DFT results

cobalt monoaluminide (CoAl) in Pm-3m, no. 221, under uniaxial compression along [110], all other stress components relaxed | r2SCAN | elastic modulus E in the small-strain limit 355 GPa
vanadium(III) nitride (VN) in Fm-3m, no. 225, under [110] uniaxial tensile stress | r2SCAN (remark: in r2SCAN the structure is unstable, or nearly so, even before it's strained) | elastic modulus E in the small-strain limit 424 GPa
diplatinum silicide (Pt2Si) in I4/mmm, no. 139, under [001] uniaxial tensile stress | r2SCAN | elastic modulus E in the small-strain limit 168 GPa
cadmium(II) selenide (CdSe) in P63mc, no. 186, B4 structure, tensile axis ∥ [10-10], uniaxial stress state | r2SCAN | elastic modulus E in the small-strain limit 42 GPa
vanadium aluminium carbide (V2AlC) in P63/mmc, no. 194, MAX phase, uniaxial tension along [0001], all other stress components relaxed | r2SCAN | elastic modulus E in the small-strain limit 294 GPa
cadmium monosulfide (CdS) in F-43m, no. 216, under [111] uniaxial tensile stress | r2SCAN | elastic modulus E in the small-strain limit 68 GPa